Computed values

## displacement of H2O from [Ga(C3H4N2)2(H2O)4]³⁺ by C3H4N2 to form [Ga(C3H4N2)3(H2O)3]³⁺ in aqueous solution, ligand, in any protonation state: imidazole
r2SCAN-D4/SMD//B3LYP-D4 with no outer waters results
remark: the same calculation in ωB97M-V/SMD missed its lab check; the method's mean absolute error on like measurements is 10.1 log units
log10 of the binding constant at 25 °C: 5.9

## aqueous-phase process [Ca(H2O)9]²⁺ + C2H4O7P2⁴⁻ → [Ca(C2H4O7P2)(H2O)5]²⁻ + 4 H2O, ligand, in any protonation state: 1-hydroxyethane-1,1-diphosphonate
LC-ωPBE-D3(BJ)/SMD//B3LYP-D4 with no outer waters results
remark: the same calculation in ωB97M-V/SMD missed its lab check; the method's mean absolute error on like measurements is 10.4 log units
log10 of the binding constant at 25 °C: 27.1